First-principles data

RPBE on rescaled r2SCAN geometries gives N_i migration in Ru-Al compound Ru2Al3 (space group I4/mmm, No. 139) (remark: not checked against measurements; reaching this path from the most stable site may cost more) a diffusion barrier in the (001) plane without zero-point correction of 1.07 eV and a ZPE-corrected (001) in-plane migration barrier (ZPE from r2SCAN) of 1.04 eV.
HSE06 gives Mg_Zr in monoclinic ZrO2 (charge state -2) an on-site force constant of Mg along the softest direction of 6.1 eV/Å², an on-site force constant of Mg along the intermediate principal axis of 7.2 eV/Å² and an on-site IFC of Mg (stiffest axis) of 9.0 eV/Å².
ωB97M-V//r2SCAN+rVV10 gives the reaction O-H* + W(NtBu)2(NMe2)2 → O-W(NtBu)2(NMe2)* + HNMe2 (first ligand exchange) on hydroxylated alpha-Al2O3 (0001) surface with 15.3 bridging OH groups per square nanometre (periodic surface cell, 1.37 nm²) (remark: r2SCAN+rVV10 missed its lab check on barriers; a lower path may exist) an E_a (relative to the adsorbed state) of 0.91 eV and a ΔE‡ measured from the infinitely separated reactants of -0.17 eV.
r2SCAN predicts that one ruthenium atom per cell adsorbed on CsCl-type RuAl(110) (simulation cell covering 101 Å² of surface) (remark: not checked against measurements) has a share of surface-reflected electrons that conserve k∥ of 0.54 and an interband share of electron reflection of 0.41.
PBEsol (partly with r2SCAN force constants) + T-matrix and Boltzmann transport gives Se_C in cubic diamond (C) (+2 charge state, 1 × 10²⁰ defects per cm³, excluding phonon scattering by free carriers) (remark: the same calculation in r2SCAN missed its lab check on dopants that give free carriers; from a small supercell, whose images affect the defect strongly) a κ_ph at T = 200 K of 899 W/mK, a κ_ph at T = 400 K of 517 W/mK and a κ_ph at T = 600 K of 445 W/mK.
ωB97M-V//r2SCAN+rVV10 gives (dimethylamino)trimethylsilane adsorbed on hydroxyl-covered (-111) face of monoclinic-phase HfO2 with 2.3 singly coordinated and 2.3 bridging OH species per nm² (simulation cell cross-section 1.31 nm²) (remark: not checked against measurements) an adsorption energy of the intact molecule, negative when bound of -1.33 eV.
r2SCAN gives interstitial oxygen in amorphous indium gallium zinc oxide (In:Ga:Zn = 1:4:1) (charge -1, with O bonded to Ga at 1.86 Å, Ga at 1.93 Å, Zn at 2.04 Å, Ga at 2.10 Å) (remark: a learned potential made the glass) a Bader effective charge of that O of -1.33 e.
PBE0-D3(BJ)//ωB97X-D3(BJ) gives the reaction SnCl3(OH)(g) + e⁻ → SnCl2(OH)⁺(g) + Cl⁻(g) + e⁻ (remark: not checked against measurements) an E_th (thermochemical, 0 K) of 8.51 eV.